Calculated properties

amorphous InGaZnO4 (cooled at 270 K/ps), O atom (bonded to 2 In, 1 Ga and 1 Zn; 2.80 Å from the defect) at interstitial H (charge -1; as H on metal; nearest metals Zn at 1.6 Å, In at 1.9 Å, Zn at 2.9 Å, In at 3.1 Å and Ga at 3.2 Å)
functional: LAK on r²SCAN geometries
remark: such values missed their lab check; a learned potential made the glass; usually not the lowest form at this charge
¹⁷O quadrupolar coupling constant C_Q: -2.42 MHz

amorphous mixed oxide of indium, gallium and zinc in the atomic proportions 4:1:1, O atom (bonded to 2 In and 1 Ga; 3.88 Å from the defect) at an O vacancy (charge 0; the missing O was bonded to 1 In, 1 Ga and 2 Zn; nearest metals Ga at 1.6 Å, In at 1.7 Å, Zn at 2.4 Å, Zn at 2.5 Å and Zn at 3.5 Å)
functional: LAK on r²SCAN geometries
remark: such values missed their lab check; a learned potential made the glass
¹⁷O quadrupolar coupling constant C_Q: 4.57 MHz

non-crystalline In-Zn oxide of metal composition In:Zn = 2:1, O atom (bonded to 3 In at 2.07 to 2.15 Å), defect-free, quenched sample 1
functional: HSE06 on r²SCAN geometries
remark: such values missed their lab check; a learned potential made the glass
¹⁷O quadrupolar coupling constant C_Q: 2.94 MHz

non-crystalline In-Ga oxide of metal composition In:Ga = 1:1, O atom (bonded to 1 In and 2 Ga; 2.90 Å from the defect) at interstitial H (charge +1; as a hydroxyl; nearest metals In at 2.6 Å, Ga at 2.8 Å, In at 2.8 Å, Ga at 3.0 Å and Ga at 3.0 Å)
functional: DFT-r2SCAN
remark: such values missed their lab check; a learned potential made the glass
¹⁷O quadrupolar coupling constant C_Q: 5.78 MHz
EFG asymmetry parameter η: 0.40